DFT results

* HfTiSi in Pnma, orthorhombic, (010) surface, t_film = 5.5 Å: r²SCAN+SOC (remark: doubtful: it includes the strain energy of another functional's geometry) surface energy γ 2.30 J/m^2
* RbMgCl3 in Pm-3m: HSE06 hybrid DFT a-axis length 5.025 angstrom
* RbKSe5 in Cm, monoclinic, (010) surface, t_film = 16.8 Å: r2SCAN meta-GGA CBM depth below vacuum 3.49 eV
* CoCu in R-3m, rhombohedral: SevenNet-l3i5 (machine-learned potential) volume per atom 11.4 Å³/atom
* CdHgTe2 in I-42d: HSE06 hybrid DFT calculated max. energy gap near E_F 0.656 eV, calculated highest occupied to lowest unoccupied eigenvalue gap 0.656 eV
* CuCo3Ni2S8 in R3m, rhombohedral, Cd replacing Ni (CdNi) (4-fold site), 1 out of 4: r2SCAN meta-GGA ΔE_sub 0.22 eV
* Mg7AgSi4 in Cm, monoclinic, intermediate defect pair: MACE-MPA-0 (machine-learned potential) binding energy E_b of the defect pair (negative for attraction) 0.449 eV
* In4Bi in C2/m, monoclinic, (010) surface, t_film = 9.4 Å: HSE06 hybrid DFT calculated band gap E_g 0.00 eV